Q: What does r2SCAN meta-GGA give for Al-terminated θ-CuAl2(100) under a thin melt-quenched Al2O3 layer (overlayer of 52 atoms/nm², averaged over 2 samples, substrate cut with its top layer 1.09 Å above the next (Al) layer, surface cell area 115 Å²) (remark: not checked against measurements; a learned potential made the layer; the bare face reconstructs in this cell)?
A: The fraction of reflected electrons with conserved in-plane wavevector is 0.45 and the fraction of electrons undergoing interband reflection is 0.44.

Task: estimate the r2SCAN+SOC + Boltzmann transport with a constant relaxation time result for tetragonal YCo<sub>2</sub>Si<sub>2</sub> (space group I4/mmm, #139) (crystal structure from r2SCAN) (remark: the same calculation in r2SCAN missed its lab check on Hall coefficients for a constant mean free path; a component's sign depends on the scattering that is assumed).
Answer: ordinary Hall effect (OHE) coefficient in a weak a-axis magnetic field at 295 K (negative for electrons) 4.98 ×10⁻¹⁰ m³/C, ordinary part of the weak-field Hall coefficient at 295 K for H//c (R<sub>H</sub> < 0 if electron-like) 3.73 ×10⁻¹⁰ m³/C and orientation-averaged normal Hall coefficient at 295 K (low field, negative for n-type conduction) 4.57 ×10⁻¹⁰ m³/C